HSE run on Cs2O (cesium oxide) (Fm-3m) finished: calculated VBM–CBM gap = 2.82 eV; vs experimental value: Cs2O (R-3m): band gap = 2.0 eV (n-type)
WC run on V2NbTa3C6 (P4mm) finished: calculated VBM–CBM gap = 0.00 eV
r2SCAN+rVV10 run on Co2PtPd (P4/mmm) finished: calculated VBM–CBM gap = 0.00 eV
GGA-PBEsol run on NiAs-type SnPt (P63/mmc), +1.6% biaxial strain parallel to (11-20), zero out-of-plane strain finished: calculated VBM–CBM gap = 0.00 eV; vs experimental value: unstrained SnPt (B8_1, P63/mmc): band gap = 0 eV (a metal, no gap)
optPBE-vdW run on Rb2InAlS4 (P2/m) finished: calculated VBM–CBM gap = 1.72 eV
DD-r2SCANH run on Li2HfCl6 (lithium hafnium chloride) (R-3), under uniaxial strain of -3% in the [11-20] direction, other dimensions fixed finished: calculated VBM–CBM gap = 7.25 eV
HSE06+D3(BJ) run on ZrS2 (zirconium disulfide) (R-3m), P = 1.5 GPa finished: calculated VBM–CBM gap = 0.99 eV; vs experimental value: ZrS2 (P-3m1) at ambient pressure: band gap = 1.82 eV
DD-r2SCANH run on SbNO (Cc), -0.5% biaxial strain in the (001) plane finished: calculated VBM–CBM gap = 3.69 eV